First-principles data

Zr3Al3C5 in P63/mmc by r2SCAN -> lowest Γ-point optical vibrational wavenumber 60 1/cm, ω_max(Γ) without LO-TO splitting 790 1/cm
Bi2Mo3O12 in P21/c, interstitial F by the study of a defect (r2SCAN, against HSE06's band edges) -> formation energy of the defect with the Fermi level at mid-gap, under growth conditions that favour it 0.88 eV, energy to form the interstitial from its elemental reservoir at a mid-gap Fermi level -1.93 eV
NdPt2Si2 in P4/nmm by r2SCAN -> mean E_vac for a set of vacancies 1.14 eV
AgGe2As3 in Cc by r2SCAN+rVV10 -> formation energy per atom 0.0 eV/atom